binary-encounter-Bethe (BEB) theory on G0W0 levels//ωB97X-D3(BJ) run on gaseous WF2, name: tungsten difluoride (remark: not checked against measurements; a ground state's spin is unsure) finished: maximum total electron ionization cross section σ_max = 7.74 Å², position of the maximum in the electron ionisation cross-section = 82 eV
binary-encounter-Bethe (BEB) theory on G0W0 levels//ωB97X-D3(BJ) run on gaseous Re(OMe), name: methoxorhenium (remark: not checked against measurements) finished: maximum total electron ionization cross section σ_max = 12.0 Å², position of the maximum in the electron ionisation cross-section = 68 eV
binary-encounter-Bethe (BEB) theory on Hartree-Fock orbitals with an ωB97M-V threshold run on gaseous GaMe(SH), name: methyl(sulfanyl)gallium (remark: this method missed its lab check) finished: maximum total electron ionization cross section σ_max = 10.3 Å²
binary-encounter-Bethe (BEB) theory on G0W0 levels//ωB97X-D3(BJ) run on gaseous NH2Br, name: bromoamine (remark: this method missed its lab check) finished: maximum total electron ionization cross section σ_max = 7.01 Å²
binary-encounter-Bethe (BEB) theory on G0W0 levels//ωB97X-D3(BJ) run on gaseous TaF2(OH), name: difluoro(hydroxo)tantalum (remark: not checked against measurements) finished: maximum total electron ionization cross section σ_max = 9.44 Å², position of the maximum in the electron ionisation cross-section = 87 eV
binary-encounter-Bethe (BEB) theory on G0W0 levels//ωB97X-D3(BJ) run on gaseous V(O)H2, name: dihydridooxovanadium (remark: not checked against measurements) finished: maximum total electron ionization cross section σ_max = 6.36 Å², position of the maximum in the electron ionisation cross-section = 84 eV
binary-encounter-Bethe (BEB) theory on G0W0 levels//ωB97X-D3(BJ) run on gaseous GeHI2, name: diiodogermyl radical (remark: this method missed its lab check) finished: maximum total electron ionization cross section σ_max = 15.6 Å²
binary-encounter-Bethe (BEB) theory on G0W0 levels//ωB97X-D3(BJ) run on gaseous In(tBu)2, name: bis(tert-butyl)indium (remark: this method missed its lab check) finished: maximum total electron ionization cross section σ_max = 29.5 Å²
binary-encounter-Bethe (BEB) theory on G0W0 levels//ωB97X-D3(BJ) run on gaseous InCl2, name: indium dichloride (remark: this method missed its lab check) finished: maximum total electron ionization cross section σ_max = 11.2 Å²
binary-encounter-Bethe (BEB) theory on Hartree-Fock orbitals with an ωB97M-V threshold run on gaseous GeF(hmds), name: (bis(trimethylsilyl)amido)fluorogermanium (remark: this method missed its lab check) finished: maximum total electron ionization cross section σ_max = 28.6 Å²
binary-encounter-Bethe (BEB) theory on G0W0 levels//ωB97X-D3(BJ) run on gaseous SnF, name: tin monofluoride (remark: this method missed its lab check) finished: maximum total electron ionization cross section σ_max = 5.46 Å²
binary-encounter-Bethe (BEB) theory on G0W0 levels//ωB97X-D3(BJ) run on gaseous ReO2Me, name: methyldioxorhenium (remark: not checked against measurements) finished: maximum total electron ionization cross section σ_max = 11.2 Å², position of the maximum in the electron ionisation cross-section = 82 eV
binary-encounter-Bethe (BEB) theory on Hartree-Fock orbitals with an ωB97M-V threshold run on gaseous Si(NEt2)(OMe)3, name: (diethylamino)trimethoxysilane (remark: this method missed its lab check) finished: maximum total electron ionization cross section σ_max = 27.5 Å²
binary-encounter-Bethe (BEB) theory on Hartree-Fock orbitals with an ωB97M-V threshold run on gaseous SiHBr2I, name: dibromoiodosilane (remark: this method missed its lab check) finished: maximum total electron ionization cross section σ_max = 15.8 Å²
binary-encounter-Bethe (BEB) theory on G0W0 levels//ωB97X-D3(BJ) run on gaseous ReCl5, name: rhenium pentachloride (remark: not checked against measurements) finished: maximum total electron ionization cross section σ_max = 22.2 Å², position of the maximum in the electron ionisation cross-section = 69 eV
binary-encounter-Bethe (BEB) theory on G0W0 levels//ωB97X-D3(BJ) run on gaseous GeMe2(NMe2), name: (dimethylamido)dimethylgermanium (remark: this method missed its lab check) finished: maximum total electron ionization cross section σ_max = 19.3 Å²